Simulation summary

r2SCAN gives the vacancy–Li complex (V_Mg–Li_Mg) in MgO (in the lowest form on its migration path) (remark: the pair may not be bound; a rival form or path lies close; not checked against measurements) a minimum principal component of the elastic dipole tensor, charge state -3, Fermi level at the valence band maximum (positive for expansion) of 4.9 eV, a middle eigenvalue of the elastic dipole tensor, charge state -3, EF at the valence band maximum (positive for lattice expansion) of 7.7 eV and a largest principal value of the elastic dipole tensor in charge state -3 with the Fermi level at the VBM (positive for lattice expansion) of 7.7 eV.
transition-state theory on RPBE with r2SCAN+rVV10's prefactor predicts that a lone Ti atom adsorbed on Ir(111) with both in-plane lattice constants expanded by 1.5% (remark: not checked against measurements) has a hop frequency per pathway in the easiest direction at 25 °C of 350000 s⁻¹, a hop frequency per pathway in the easiest direction at 100 °C of 8.9e+06 s⁻¹, a hop frequency per pathway in the easiest direction at 250 °C of 3.6e+08 s⁻¹ and a hop frequency per pathway in the easiest direction at 400 °C of 2.8e+09 s⁻¹.
r2SCAN gives an O atom (bonded to 2 Ga and 1 Zn at 1.86 to 2.00 Å) in amorphous indium gallium zinc oxide with an atomic ratio of In:Ga:Zn = 1:4:1 (defect-free, quenched sample 6) (remark: such values missed their lab check; a learned potential made the glass) a C_Q (e²qQ/h) of ¹⁷O of 4.98 MHz and a ηQ of 0.66.
rev-vdW-DF2 predicts that adsorbed SiH2Cl2 on the silicon-terminated (111) surface of C54-phase TiSi2 already bearing 15.4 fluorine adatoms per square nanometer (1.36 nm² cell) (remark: the surface itself rearranges; the layer rearranges into a lower form than its reference; may include a further rebuilding of the surface) has a length of the Cl–Si bond in the adsorbed state of 2.06 Å and a length of the Si–H bond in the adsorbed state of 1.48 Å.
rev-vdW-DF2 with HSE06 band edges gives a Ru-on-Sc substitution (Ru_Sc) in cubic Sc2O3 (Ia-3, No. 206) (on the 8a site with 6 O neighbours at a mean 2.12 Å, with the pure elements as reservoirs) (remark: not checked against measurements) a formation energy with the Fermi level at midgap of 7.87 eV and a thermodynamically stable charge state at EF = E_VBM + Eg/2 of 0.00 e.
PBEsol gives the band of the twist of NH2 bonded to two Hf (mixed with the wag of NH2 bonded to two Hf; one mode per cell) at the reacting site before the step N-H* + SiMe3(NMe2) → N-SiMe3* + HNMe2 on monoclinic HfO2(001) surface after amination, with 3.8 bridging NH2 per nm² and 3.8 bridging OH per nm² (1.1 nm² cell) (remark: not checked against measurements; less sure, as it couples to atoms that were held; rough, from few k-points) a total in-plane IR intensity per cell (both components added) of 7.8 km/mol.
HISS gives interstitial O (O_i) in AlN (net spin 0 μB at charge 0 and 1 μB at charge -1) (remark: one charge is never the lowest (negative U); one vibration describes it poorly; such values missed their lab check) an electron–phonon coupling strength (Huang–Rhys factor) in charge state 0, from the geometry of charge state -1 of 73, an effective vibrational energy ħΩ of the charge 0 state along the 0/-1 configuration coordinate of 42 meV, an effective vibrational energy ħΩ of the charge -1 state along the 0/-1 configuration coordinate of 55 meV and a FWHM at 0 K of the luminescence from hole capture by a centre of charge -1 of 0.60 eV.
r2SCAN on r2SCAN+rVV10 geometries gives reacted Si2Cl6 (split into Cl4Si2 (on O) and 2 × Cl (on Ga)) on bare (010) β-Ga2O3 (coverage 0.73 per nm²) (remark: the surface is metastable, as it has a lower form; other products may be lower) a vacuum level with the adsorbate relative to that of the adsorbate-free surface of 0.38 eV.
r2SCAN ΔSCF on r2SCAN+rVV10 geometries gives a C atom (in C4H10GaO3; bonded to 2 H, O and C) of the adsorbed product of the step O-GaEt2* + O3 → O-GaEt(CH2CH2-OOOH)* (earlier: GaEt3 binds at O-H and loses Et as C2H6) on α-cristobalite SiO2(101) slab with single (Q3) silanols at a coverage of 4.9 nm⁻² (coverage 0.61 per nm²) (remark: its lab check passed, but had no case like this; the product may have lower forms) a C 1s core ionization energy (relative to the vacuum level of the surface with no adsorbate, calibrated using one experimental peak) of 291.66 eV.
ωB97M-V/SMD//B3LYP-D4 predicts that the aqueous cleavage of the B-O bond of BF2-OSi(OH)3 (a cluster model of borosilicate glass) by F⁻ with NH4⁺ (3 further explicit waters, etchant at 1 mol/L, its parts already together, associative path) (remark: this method missed its lab check) has a G_rel of the reactant complex (RC) at 25 °C, with the infinitely separated reactants set to zero of 12.2 kJ mol⁻¹, a free energy of the adduct intermediate relative to the isolated reactants at 25 °C of -51.4 kJ mol⁻¹, a Gibbs energy of the second transition state relative to the separated reactants (B-F forms, B-O breaks and H transfer, 25 °C) of 30.5 kJ/mol and a free energy of the product complex with respect to the isolated reactants at 25 °C of -67.3 kJ mol⁻¹.
r2SCAN predicts that the P–Hf complex (P_Si–Hf_Si) in β-Si3N4 (charge -1) (remark: such values missed their lab check) has a defect-induced change in the 1s binding energy of one nitrogen atom 1.1 Å from the center of the defect (initial-state model, relative to the perfect crystal) of -0.50 eV, a defect-induced change in the 1s binding energy of one nitrogen atom 1.9 Å from the center of the defect (initial-state model, relative to the perfect crystal) of -1.28 eV, a N 1s binding-energy shift from the defect-free crystal in the initial-state approximation (average of 2 atoms 2.2 Å from the defect center) of -0.29 eV, a defect-induced change in the 2p binding energy of one silicon atom 2.8 Å from the center of the defect (initial-state model, relative to the perfect crystal) of -0.63 eV, a Si 2p binding-energy shift from the defect-free crystal in the initial-state approximation (average of 2 atoms 3.0 Å from the defect center) of -0.41 eV and a Si 2p binding-energy shift from the defect-free crystal in the initial-state approximation (average of 2 atoms 3.2 Å from the defect center) of -0.70 eV.
r2SCAN+rVV10 gives a single P atom on free-standing single-layer 1H-WS2 with a monovacancy in the upper S plane (where it lands from above) a frozen-sheet ν̃_harm of the highest guest mode of 344 cm-1, a frozen-sheet ν̃_harm of the 2nd highest guest mode of 342 cm-1 and a harmonic vib. freq. of the guest (3rd highest, fixed host) of 334 cm-1.
r2SCAN+rVV10 gives vacancy-compensated Na-doped HfO2 (monoclinic, P21/c) with 6.25% Na on cation sites and 4.69% vacancies on O sites (stress-free, one quasi-random Hf30Na2O61 cell) a crystal density of 9.601 g/cm³ and an effective frequency of the polar phonons of 342 cm-1.
rev-vdW-DF2 predicts that the step NH2* + O* → NH* + OH* on ZrSi2(021) in the setting with c < a < b, Si-terminated (remark: this method missed its lab check) has a transition-state energy relative to the separately adsorbed reactants of 0.94 eV.
r2SCAN on HSE06 geometries gives the Ta–C complex (Ta_Zr–C_O) in monoclinic ZrO2 (charge 0, spin 1/2, on the O site with 4 Zr at a mean 2.21 Å, about C1 symmetry, nucleus: Zr with 6 O at 2.04 to 2.31 Å and 1 C at 2.25 Å, 2.25 Å from the atom with the most spin) (remark: not checked against measurements; this charge is never the stable one) a ⁹¹Zr quadrupole coupling constant CQ of -25.0 MHz.
rev-vdW-DF2//r2SCAN+rVV10 gives the reaction O-H* + AlMe2(OiPr) → O-AlMe(OiPr)* + CH4 (first ligand exchange) on chlorinated α-Al2O3(0001) with surface densities of 5.1 nm⁻² terminal Cl and 5.1 nm⁻² bridging OH (1.37 nm² cell) (remark: not checked against measurements) an adsorption energy before reaction, E(adsorbed) − E(separated) of -1.14 eV, a ΔE_rxn from the separated reactants to the separated products of -2.06 eV, an energy change from the separated reactants to the separated products, at the energetically preferred site found of -2.52 eV, a ΔE_rxn from the separated reactants to the adsorbed products, prior to desorption of -2.15 eV and an energy required to desorb the gaseous product of 0.09 eV.
HSE06 ΔSCF on r2SCAN geometries predicts that an O atom (neighbours Zn at 1.94 Å (which has 4 O), Zn at 1.96 Å (4 O), Zn at 1.96 Å (4 O), Zn at 2.03 Å (5 O)) in amorphous indium zinc oxide with an atomic In:Zn ratio of 1:5 (defect-free, quenched sample 5) (remark: not checked against measurements; a learned potential made the glass) has an EB(O 1s) − ⟨EB(O 1s, defect-free film)⟩ of 0.20 eV.
optB86b-vdW on r2SCAN geometries predicts that a Pt-on-Si substitution (Pt_Si) in Mo3Si (Pm-3n, No. 223) (remark: not checked against measurements) has a Pt impurity formation energy, referenced to bulk Pt and bulk Si of 0.77 eV.
r2SCAN with HSE06 band edges + a polaron self-interaction correction predicts that Er on Si's site in ZrSiO4 (I41/amd) (remark: the host's gap may be too narrow; the carriers probably lie mostly on the host's atoms; this method missed its lab check; 4f levels left out) has an acceptor ionization energy (0/-) of 1.90 eV and a (0/-) level's depth below the conduction band minimum of 4.54 eV.
r2SCAN+rVV10 predicts that the band of the Hf-O stretch of O bonded to C and Hf (mixed with the O-C stretch of CH3 bonded to O; 2 modes per cell) at the reacting site after the step Si-H* + Hf(OMe)4 → Si-Hf(OMe)3* + MeOH on H-passivated Si(100)-2×1 surface made up of H–Si–Si–H dimers (1.2 nm² cell) (remark: not checked against measurements; the product may have lower forms) has an IR band intensity per simulation cell (electric field along the surface normal) of 3.5 km/mol.
r2SCAN gives an H atom (neighbours Zn at 1.75 Å (which has 2 O), In at 1.90 Å (3 O); nearest O at 2.53 and 2.93 Å) at an O vacancy holding one H (charge 0; as H on metal; the missing O was bonded to 2 In, 1 Ga and 1 Zn; nearest metals Zn at 1.7 Å, Ga at 1.9 Å, In at 2.3 Å, In at 2.6 Å and In at 3.9 Å) in underdense amorphous InGaZnO4 of density 5.24 g/cm³ (remark: not checked against measurements; a learned potential made the glass; this form is never the stable one in HSE06) a ¹H a_iso of 127 MHz, a principal value of A(¹H) with the smallest magnitude of 121 MHz, a principal hyperfine parameter Aii of ¹H (second largest in magnitude) of 121 MHz and a principal ¹H hyperfine coupling constant of greatest magnitude of 140 MHz.
rev-vdW-DF2 predicts that a NH adlayer on the Al/Cu-terminated (101) surface of θ-CuAl2 (1.41 nm² cell) (remark: the surface itself rearranges) has an electron work function at a surface coverage of 10.7 nm⁻² of 2.93 eV, a q_Bader per adsorbate (average, 10.7 nm⁻²) of -1.53 e, an electron work function at a surface coverage of 12.8 nm⁻² of 2.90 eV and a q_Bader per adsorbate (average, 12.8 nm⁻²) of -1.53 e.
ωB97M-V/SMD//B3LYP-D4 predicts that the aqueous oxidation of the Si-H bond of SiH-H on an edge of a ten-atom cage cut from silicon and capped with H, as on a (100) face (a cluster model of silicon) by H2O2 with HCl (3 further explicit waters, etchant at 1 mol/L, its parts already together, one-step oxidation) (remark: this method missed its lab check; the change with temperature is unreliable; probably too high, as this functional overestimates saddles with a long O-O bond) has an overall free-energy barrier ΔG‡ (80 °C, largest climb from the reactants or any earlier minimum) of 150.1 kJ mol⁻¹ and a common logarithm of the transition-state theory (TST) rate per bond per second with 1 molar pre-associated etchant at 80 °C of -9.3.
r2SCAN ΔSCF on r2SCAN+rVV10 geometries gives an Al atom (in C2H6Al; bonded to 2 C, and to 3 Co of the surface) of the adsorbed product of the step AlMe3 → AlMe2* + Me* on bare Co(0001) surface (coverage 1.19 per nm²) (remark: its lab check passed, but had no case like this; its calibration, in a metal, may not carry over; the product may have lower forms) an Al 2p3/2 core-level binding energy (CLBE, Fermi-level reference, aligned to one measured peak) of 72.18 eV.
ωB97M-V/C-PCM//B3LYP-D4 predicts that the aqueous etch step in which OH⁻ breaks the Si-O bond of the Sn-silicate cluster Si(OH)3-OSn(OH)3 (3 further explicit waters, etchant at 1 mol/L, associative path) (remark: this method missed its lab check; the change with temperature is unreliable; the metal has fewer neighbors than in many solids, so may react far more easily than its film; the metal may hold too few waters; forms with a further bridge, which can be much lower, were left out) has a log10(k_Eyring/s⁻¹) per bond at 80 °C with 1 mol/L etchant of 1.9.
TASK on r2SCAN geometries gives Zn2SnO4 (P4122) doped with 1.5×10^21 cm^-3 Zr on Sn sites (12.5% substitution) (periodic array of neutral dopants, at the undoped r2SCAN lattice, no spin-orbit coupling) (remark: not checked against measurements) a number of free carriers per dopant atom in the host bands of 0.00.
LAK on r2SCAN geometries gives GaP (F-43m) with Zn on 3.12% of the Ga sites (7.7×10²⁰ cm⁻³) (periodic array of neutral dopants, at the undoped r2SCAN lattice, no spin-orbit coupling) (remark: not checked against measurements) an E_VBM − EF of the pure host at equal hole concentration with a homogeneous compensating background charge of 0.207 eV.
r2SCAN+rVV10 gives GaN (wurtzite), Zn content 8.33% and Si content 8.33% of cation sites ((0001) film at +2% biaxial strain, one quasi-random Ga40Zn4Si4N48 cell, lowest unconstrained path found for polarization reversal in 48 formula units) (remark: not checked against measurements) an energy barrier for polarization reversal of 99.6 meV per formula unit.
HSE06 gives N substituting for O near the a-HfO2/a-In3GaZn2O8 interface (2.6 Å into the amorphous In3GaZn2O8 from interface 1, at a site bonded to 3 In + 1 Zn) (remark: one site in one model; the glass itself may hold the carrier; includes a wider rearrangement of the stack; not converged with the cell's size; its depth differs with its charge; this method missed its lab check) a (+4/-1) charge transition level above the a-HfO2 VBM of 2.10 eV and an EC − Et (+4/-1, a-HfO2) of 3.46 eV.
r2SCAN gives an N vacancy with added S near the SiO2/Si3N4 interface (1.1 Å into the amorphous SiO2 from interface 1) (remark: one site in one model; the same calculation in HSE06 missed its lab check) a (+1/-1) charge transition level above the a-Si3N4 VBM of 2.00 eV.
LAK on r2SCAN geometries gives an H atom (neighbours In at 1.96 Å (which has 5 O), In at 2.02 Å (4 O); nearest O at 2.55 and 2.64 Å) at interstitial H (charge -1; as H on metal; nearest metals In at 2.0 Å, In at 2.0 Å, Ga at 2.6 Å, Zn at 3.2 Å and In at 3.3 Å) in amorphous indium gallium zinc oxide with an atomic ratio of In:Ga:Zn = 2:3:1 (remark: such values missed their lab check, which had only other elements; a learned potential made the glass; usually not the lowest form at this charge) a C_Q (e²qQ/h) of ²H of 0.049 MHz and a ηQ of 0.13.
DD-r2SCAN predicts that a Sr-on-Hf substitution (Sr_Hf) in HfZrO4 (Pc, No. 7) (net spin 0 μB at charge 0 and 1 μB at charge -1) (remark: a lower electronic state was found; one charge is never the lowest (negative U); from an extrapolated curve; such values missed their lab check) has an E(q = -1, Req of q = 0) − E(q = -1, Req of q = -1) of 4.38 eV and an electron–phonon coupling strength (Huang–Rhys factor) in charge state -1, from the geometry of charge state 0 of 170.